Simulation summary

Ta6FeGa2 (P-62m) by DFT (r2SCAN) -> ρλ along the worst axis 54.9 ×10⁻¹⁶ Ω m², transport spin polarization 11 %
SrLaGa (Pnma) by DFT (r2SCAN) -> ρλ along the worst axis 883 ×10⁻¹⁶ Ω m²